Computed values

formula  symmetry  system  theory  remark  result
Ba2SrRuO6  R-3  -  PBEsol+DMFT  not the ground state  largest lasting moment of a d shell in the paramagnet 1.381 μB; largest instantaneous moment of a d shell 2.071 μB
Nb2Mo  I4/mmm  (001) surface, 9.7 Å film  DFT (PBEsol)  -  work function 3.9 eV
trigonal Sc6IrSb2  P31m, No. 157  v_Sb^{0}, supercell size: 27 atoms, reference: pure elements  rMS-RPBEl  doubtful: it includes the strain energy of another functional's geometry  formation energy 3.5 eV
AlGaS2Se  Cc  -  r2SCAN+D3(BJ)  doubtful: it includes the strain energy of another functional's geometry  energy of mixing from Ga2S2Se and Al2S2Se in the I41md structure 1.878 meV/atom
tetragonal PtIn4  P4/nbm, No. 125  -  hybrid DFT (HSE06)  doubtful: it includes the strain energy of another functional's geometry  formation energy -0.3 eV/atom
alpha-Rb2Te  -  -  r2SCAN+SOC  doubtful: it includes the strain energy of another functional's geometry  formation energy -1.2 eV/atom
triclinic La3AuS6  P-1, No. 2  -  hybrid DFT (HSE06)  -  volume 26 Å³/atom
wolframite-type NiMoO4  -  Al_Ni, substitution level 1/4  TASK  not the ground state  net spin moment of the cell 4.999 μB; largest spin moment on one atom 1.583 μB